initially bare 4H-SiC(11-20) after adsorption of 14.9 HF per nm², surface unit cell of 1.07 nm² by r2SCAN+rVV10 (remark: a rebuilt layer, which a real surface needn't reach; this method missed its lab check on level shifts) => change in vacuum level on surface modification, aligned to the potential in the slab interior 0.45 eV
diamond(100)-(2×1):H (one H on each dimer atom) with 1.0 HF/nm² adsorbed, surface unit cell of 1.01 nm² by rev-vdW-DF2//r2SCAN+rVV10 (remark: a rebuilt layer, which a real surface needn't reach; r2SCAN+rVV10 missed its lab check on level shifts) => change in vacuum level on surface modification, aligned to the potential in the slab interior 0.24 eV